{"compound": "a-Si3N4 with 4.3 NH2/nm² and 4.3 NH/nm²", "system": "reaction N-H* + WF6 → N-WF5* + HF at a full inhibitor layer of acetic acid (bound by AcOH + NH2* → C2H3O2* + NH3; 4.3 per nm²), less one molecule per cell,, A = 1.16 nm² per cell", "method": "r2SCAN+rVV10", "remark": "one patch of a glass that a learned potential made; the slab has a lower form", "reacting W-N distance at the transition state [Å]": 2.01, "reacting N-H distance at the transition state (shorter of two) [Å]": 1.42, "reacting N-H distance at the transition state (longer of two) [Å]": 2.88, "reacting W-F distance at the transition state [Å]": 2.26, "reacting H-F distance at the transition state [Å]": 1.06}